Computed values

Within r2SCAN, ZrSiC2 [P3m1] (+2.4% uniaxial strain along [11-20], other dimensions held) (remark: doubtful) is found to have a CBM effective mass of 0.30 m_0.
alpha-GeTe [R3m, rhombohedral] (+1.6% (0001) biaxial strain) was studied in r2SCAN, where its CBM effective mass equals 0.21 m_0.